Calculated properties

LiBaPdAlS4 (space group I-4) by HSE → computed electronic band gap 1.5 eV
LiZn3InS5 (space group P1, No. 1) by r²SCAN → total magnetic moment per atom 0.0 μ_B/atom
BeTe (space group P63mc), Sb on Te's site by the study of a defect (r2SCAN+rVV10, against HSE06's band edges, with one trapped carrier's self-interaction removed) → ΔE_f of the defect at midgap under optimal growth conditions for its formation 0.26 eV
(112)-oriented ZrTiSi surface (space group I4/mmm, No. 139) by GGA-PBEsol → surface energy γ 2.1 J/m^2
BiCuOS (space group P4/nmm) by r2SCAN+D4 → heat of formation -0.8 eV/atom
Tb7FeI12 (space group R-3, No. 148) by r2SCAN+rVV10 (remark: 4f moments left out; the magnetic order is undecided) → maximum local magnetic moment 0.64 Bohr magnetons, saturation magnetization 0.02 T, E(lowest non-FM order) − E(FM) 0.0 meV per magnetic atom
ZnGa2GeP4 (space group I-4, No. 82) by r2SCAN+rVV10 → ρ_calc 4.19 g/cm3, cohesion energy 3.64 eV/atom
(101)-oriented Tm3Pt3Ga8 surface (space group Immm, No. 71) by r²SCAN → work function 3.9 eV
(010)-oriented Sc2Cr3O12 surface (space group Fmm2, No. 42) by r2SCAN+rVV10 → semilocal ionization energy 9.00 eV, electron affinity χ from a semilocal functional 7.18 eV
Ac2O3 (space group Pnma) by r2SCAN+rVV10 → total magnetic moment per atom 0.0 μ_B/atom
GeNF (space group P-3m1), (0001) surface by HSE06, as a correction to r2SCAN+rVV10 → HSE06 ionization potential 11.70 eV, EA (HSE06) 10.02 eV
Sc5MgCu4 (space group P4/m) by r²SCAN → average volume per atom 19 Å3/atom
Ca3Sn2Se2S3 (space group I4/mmm, No. 139) by r2SCAN+rVV10 → rigidity modulus 33 GPa, Young's modulus (Y) 84 GPa
LiDyO2 (space group P21/c, No. 14) by r²SCAN → ε_∞ (r2SCAN) 3.49
Bi12AuTa3O28 (space group P1, No. 1) by HSE → computed lowest direct bandgap 2.00 eV, computed band gap in the presence of spin-orbit coupling 1.95 eV, ρ_calc 8.99 g/cm3, energy above the convex hull of competing phases 43 meV atom⁻¹
Nd3Cu3Sb4 (space group R-3m) by r2SCAN+rVV10 (remark: 4f moments left out) → total magnetic moment per atom 0.0 μ_B/atom